Calculated properties

Task: estimate the r2SCAN+rVV10 result for Cd-doped wurtzite ZnO with Cd on 4.17% of cation sites (fully relaxed, one Zn46Cd2O48 SQS, uniform switching through the layered hexagonal (P6_3/mmc) structure).
Answer: average anion displacement relative to the cations 1.254 angstrom and Z* of an anion averaged over its travel -2.00 e